{"formula": "Sr2Mg5Ag5", "sg": "Pmmm", "xc": "SevenNet-0 (machine-learned potential)", "atomic volume [Å3/atom]": 24}
{"formula": "WTa₂N₃", "sg": "P3, trigonal", "case": "Hf-on-W substitution (Hf_W), 1 in 6", "xc": "optB88-vdW", "remark": "doubtful: it includes the strain energy of another functional's geometry", "substitution energy [eV]": -4.5}
{"formula": "potassium dichloroiodate (KICl₂)", "sg": "P6₃/mmc, hexagonal", "case": "Ba-on-K substitution (Ba_K), 1 in 8", "xc": "LDA", "calculated largest Eg near the Fermi energy [eV]": 1.421, "calculated energy gap between occupied and unoccupied states [eV]": 0.000}
{"formula": "TiZrHf₂Te₈", "sg": "C2/m, monoclinic", "case": "two-dimensional structure, 1 layer", "xc": "r²SCAN+D3(BJ)", "E_form [eV/atom]": -0.9}